Computed values

With AM05, we obtain for CsRbCl8 in Pc (-1.5% biaxial strain in the (100) plane) a theoretical Eg^dir of 2.481 eV. With r2SCAN, we obtain for Cd3Se2Te in P3m1 a theoretical Eg^dir of 0.606 eV.